First-principles data

scalar-relativistic CCSD(T) gives a pair of neutral Ge and Cs atoms in vacuum (lowest-energy electronic solution found, vs. two non-interacting atoms) (remark: not checked against measurements) an interaction energy (2.2 Å apart) of 2.142 eV, an interaction energy (2.4 Å apart) of 0.751 eV, an interaction energy (2.6 Å apart) of -0.350 eV and an interaction energy (2.8 Å apart) of -1.049 eV.